compound & space group & system & theory & remark & result \\
\hline
wurtzite AlN & P63mc & B on Al's site next to O on N's site, charge 0, Cs symmetry, atom: the defect's B, with 3 N as neighbours & DFT-r2SCAN & - & on-site force constant along the stiffest axis (all other atoms fixed) 19.9 eV/Å²; self-force constant along the middle principal axis with the rest of the lattice frozen 19.7 eV/Å²; on-site IFC (softest axis, other atoms fixed) 13.4 eV/Å² \\
CdTe & - & F$_\text{Te}$, charge -1, C2v symmetry, atom: the defect's F, with 2 Cd as neighbours & DFT-r2SCAN & - & on-site force constant along the stiffest axis (all other atoms fixed) 7.79 eV/Å²; self-force constant along the middle principal axis with the rest of the lattice frozen 1.22 eV/Å²; on-site IFC (softest axis, other atoms fixed) 0.48 eV/Å² \\
ordered Hf$_{0.5}$Zr$_{0.5}$O$_{2}$ & Pc & Ta$_\text{Hf}$–H$_\text{i}$ pair, polar orthorhombic phase, Hf and Zr in alternate (001) planes, charge -1, C1 symmetry, atom: the defect's H, with 1 Ta, 1 Zr, 3 O and 1 Hf as neighbours & DFT-r2SCAN & - & on-site force constant along the stiffest axis (all other atoms fixed) 10.1 eV/Å²; self-force constant along the middle principal axis with the rest of the lattice frozen 7.62 eV/Å²; on-site IFC (softest axis, other atoms fixed) 3.47 eV/Å²; harmonic zero-point energy difference (H minus D) 73 meV \\
2H-WS2 & P63/mmc & Ta on W's site next to interstitial H, 2H polytype, at the measured lattice, charge 0, C2v symmetry, atom: the defect's H, with 2 W and 1 Ta as neighbours & DFT-r2SCAN & - & on-site force constant along the stiffest axis (all other atoms fixed) 9.79 eV/Å²; self-force constant along the middle principal axis with the rest of the lattice frozen 9.45 eV/Å²; on-site IFC (softest axis, other atoms fixed) 2.16 eV/Å²; harmonic zero-point energy difference (H minus D) 72 meV \\
h-BN & P63/mmc & N on B's site next to a vacancy of B, at the measured lattice, charge 0, Cs symmetry, atom: the defect's N, with 3 N as neighbours & DFT-r2SCAN & - & on-site force constant along the stiffest axis (all other atoms fixed) 77.1 eV/Å²; self-force constant along the middle principal axis with the rest of the lattice frozen 45.4 eV/Å²; on-site IFC (softest axis, other atoms fixed) 19.5 eV/Å² \\
diamond (C) & - & Be$_\text{C}$–O$_\text{C}$ pair, charge -1, Cs symmetry, atom: the defect's O, with 2 C and 1 Be as neighbours & DFT-r2SCAN & - & on-site force constant along the stiffest axis (all other atoms fixed) 35.4 eV/Å²; self-force constant along the middle principal axis with the rest of the lattice frozen 32.3 eV/Å²; on-site IFC (softest axis, other atoms fixed) 21.7 eV/Å² \\
α-BeO & - & B$_\text{Be}$, charge -3, C1 symmetry, atom: the defect's B, with 1 O and 4 Be as neighbours & DFT-r2SCAN & - & on-site force constant along the stiffest axis (all other atoms fixed) 48.8 eV/Å²; self-force constant along the middle principal axis with the rest of the lattice frozen 19.0 eV/Å²; on-site IFC (softest axis, other atoms fixed) 11.2 eV/Å² \\
Ge & - & Bi$_\text{Ge}$–Si$_\text{Ge}$ pair, at the measured lattice, charge +1, C3v symmetry, atom: the defect's Si, with 3 Ge and 1 Bi as neighbours & DFT-r2SCAN & - & on-site force constant along the stiffest axis (all other atoms fixed) 13.1 eV/Å²; self-force constant along the middle principal axis with the rest of the lattice frozen 13.1 eV/Å²; on-site IFC (softest axis, other atoms fixed) 10.8 eV/Å² \\
zinc-blende Si$_{0.5}$Ge$_{0.5}$ & F-43m & B$_\text{Ge}$–V$_\text{Si}$ pair, an ordered alloy, charge 0, C3v symmetry, atom: the defect's B, with 3 Si as neighbours & DFT-r2SCAN & a nearby empty level may soften the modes too much; may depend on the cell's size and k-points & on-site force constant along the stiffest axis (all other atoms fixed) 15.5 eV/Å²; self-force constant along the middle principal axis with the rest of the lattice frozen 15.5 eV/Å²; on-site IFC (softest axis, other atoms fixed) 4.70 eV/Å² \\
bixbyite Y$_{2}$O$_{3}$ & - & Al$_\text{Y}$–Hf$_\text{Y}$ pair, charge 0, C1 symmetry, atom: the defect's Al, with 4 O as neighbours & DFT-r2SCAN & - & on-site force constant along the stiffest axis (all other atoms fixed) 23.8 eV/Å²; self-force constant along the middle principal axis with the rest of the lattice frozen 20.7 eV/Å²; on-site IFC (softest axis, other atoms fixed) 13.8 eV/Å² \\
monoclinic ZrO2 & P21/c & Mg on Zr's site next to Si on Zr's site, charge -2, C1 symmetry, atom: the defect's Si, with 4 O and 1 Mg as neighbours & DFT-r2SCAN & the structure may be metastable in r2SCAN & on-site force constant along the stiffest axis (all other atoms fixed) 43.8 eV/Å²; self-force constant along the middle principal axis with the rest of the lattice frozen 41.9 eV/Å²; on-site IFC (softest axis, other atoms fixed) 28.2 eV/Å² \\
HfO2 & Pca21 & C on O's site next to Sr on Hf's site, charge -1, at a 3-fold site of O, C1 symmetry, atom: the defect's C, with 1 O, 3 Hf and 1 Sr as neighbours & DFT-r2SCAN & - & on-site force constant along the stiffest axis (all other atoms fixed) 28.7 eV/Å²; self-force constant along the middle principal axis with the rest of the lattice frozen 19.1 eV/Å²; on-site IFC (softest axis, other atoms fixed) 7.25 eV/Å² \\